- MgInAlO4 (R3m), neutral O interstitial, 28-atom cell: DFT (PBEsol) greatest distance moved by any host atom 0.821 Å
- ZB GaAs, neutral point defect $\mathrm{v_{As}}$, 32-atom cell, Ga-rich: DFT (PBEsol) defect formation energy 2.69 eV
- Al$_{2}$In$_{2}$BP$_{5}$ (Cm, no. 8): vdW-DF-C09 volume per atom 20.5 A^3/atom
- (010) Ga$_{6}$PAs$_{5}$ surface (Cm, no. 8), 18.2 Å film: DFT (PBE) electron affinity χ 4.11 eV
- Ge5Si7 (P3m1), P substituting for Si (site 6 of 7), 1 in 21: revPBE (remark: doubtful: it includes the strain energy of another functional's geometry) energy of substitution 0.52 eV
- BaSrPb$_{2}$O$_{6}$ (Imm2, no. 44): r2SCAN meta-GGA (remark: doubtful: the cell and its end members may not have kept one structure) excess enthalpy over a mechanical mixture of Imma BaPbO$_{3}$ and Imma SrPbO$_{3}$ 5.148 meV/atom
- GaAl$_{5}$N$_{6}$ (P3m1, no. 156), point defect $\mathrm{Ge_{Ga}}$, 1 in 4: DFT (PBEsol) unit cell dimension a 3.129 Å, length of lattice vector c 15.13 Å, mean dopant–neighbour distance over the 4 closest atoms 1.948 Å, relative change in volume per atom 0.726 %
- In$_{3}$Al$_{2}$GaSe$_{4}$Te$_{2}$, sheet: PBE0@PBE calculated band-gap energy 2.98 eV
- NbW3S7Se (P3m1), Cl substituting for S (site 1 of 7), 1 in 21: r2SCAN+D3(BJ) unit cell dimension a 3.220 Å, length of lattice vector c 24.84 Å, mean dopant–neighbour distance over the 3 closest atoms 2.519 Å, relative change in volume per atom 0.019 %
- C54-TiSi$_{2}$, neutral point defect $\mathrm{v_{Ti}}$, 36-atom cell, Si-rich: DFT (PBEsol) defect formation energy 2.09 eV
- Si$_{3}$N$_{4}$, (0001) film, about 7 Å thick, with Sb for the outermost N: DFT-LDA average distance from each atom to its closest neighbor 1.786 Å, out-of-plane distance between the outermost atoms 8.542 Å, first-neighbor distance from a substitutional site to the film's host atoms 2.887 Å
- graphite (C) (P6$_{3}$/mmc, no. 194), neutral point defect $\mathrm{v_{C}}$ (site 2 of 2), 48-atom cell, from the pure elements: AIREBO (force field) (remark: doubtful: it includes the strain energy of another functional's geometry) defect formation energy 7.91 eV